First-principles data

Task: estimate the DFT (r2SCAN) result for WCa2SrN4 [Pmn21, no. 31] (T/K = 600).
Answer: frequency below which heat is carried in 100 nm grains (50%) 61 cm-1 and frequency below which heat is carried in 100 nm grains (90%) 178 cm-1